{"compound": "Ca(111) covered by TmAu(110)", "method": "r2SCAN+rVV10", "ideal work of separation (W_sep) [J/m2]": 1.59, "d_min (film–substrate) [Å]": 2.94, "contact potential [eV]": 0.501}
{"compound": "YAlO3(001) covered by LaRu2(110)", "method": "r2SCAN+rVV10", "remark": "this method failed a lab check: work of separation", "ideal work of separation (W_sep) [J/m2]": 2.06}
{"compound": "F-43m InP(110) on I-42d CuGaS2(101), fit 2", "method": "r2SCAN+rVV10", "ideal work of separation (W_sep) [J/m2]": 0.915, "d_min (film–substrate) [Å]": 2.17, "interface dipole (ID) [eV]": -0.150}
{"compound": "Ca2AsI(10-14) covered by MnSb(10-10)", "method": "r2SCAN+rVV10", "remark": "this method failed a lab check: work of separation", "ideal work of separation (W_sep) [J/m2]": 0.529}